First-principles data

compound, space group, system, theory, remark, result
TiIr, "Pm-3m, cubic", pressurized to 4 GPa, DFT (r2SCAN), doubtful: two programs disagree under PBEsol, optical constant n at 589 nm 3.597; optical constant k at λ = 193 nm 2.597
HgSnSe, "P4/nmm, tetragonal", -, DFT (r2SCAN), doubtful, optical constant n at 589 nm 4.460; optical constant k at λ = 589 nm 3.326
V3Nb5, P4/mmm, -, DFT (r2SCAN), doubtful: two programs disagree under PBEsol, optical constant n at 589 nm 3.236; optical constant k at λ = 589 nm 3.424; optical constant k at λ = 193 nm 2.766
Nb3W4Mo, "P4/mmm, tetragonal", "ε_[110] = -3%, uniaxial", DFT (LDA), doubtful, optical constant n at 589 nm 3.263